Hg4SeSTe2 (C2) by DFT-r2SCAN → calculated Eg 0.00 eV
titanium disilicide (P3_212), Ni_Ti, 1 in 9 by PET-OMat-S (machine-learned potential) → substitutional energy 1.89 eV
LaAuGe (P-6m2) by PBEsol+D3(BJ) → calculated Eg 0.00 eV
Nb17FeS18 (R3m) by PBEsol+DMFT → long-time d-shell moment in the paramagnet (maximum over sites) 0.486 μ_B, largest instantaneous d-shell magnetic moment 1.801 μ_B
C15 YbIr2, Ir_Yb×, 24-atom cell by r2SCAN-L → near-Fermi-level density of states (DOS, window half-width ≈ 0.4 eV) 0.977 states/eV per atom
NaHgSe (C2/m), (010) surface, 13.4 Å film by r2SCAN+SOC (remark: doubtful: it includes the strain energy of another functional's geometry) → surface energy per unit area 0.23 J/m²
ZrCo2Al (Fm-3m), (110) surface, 10.6 Å film by HSE12s (remark: doubtful: it includes the strain energy of another functional's geometry) → surface energy per unit area 2.12 J/m²
BaSrIn (F-43m) by DFT (LDA) → near-Fermi-level density of states (DOS, window half-width ≈ 0.2 eV) 1.319 states/eV per atom, mean Fermi velocity ⟨vF⟩ 2.150 10⁵ m/s
RhPd8 (I4/mmm) by DFT-r2SCAN → atomic volume 14.8 A^3/atom
PdBiSe (P2_13), Ni_Pd, 1 in 8 by DFT-r2SCAN → substitutional energy 0.52 eV
Mg2Pd4AuBi (R-3m), (11-20) slab, 4.5 Å film by HSE12s → calculated Eg 0.00 eV
Sr2Pb (Pnma), (110) slab, 9.1 Å film by DFT-PBEsol (remark: doubtful) → workfunction 2.81 eV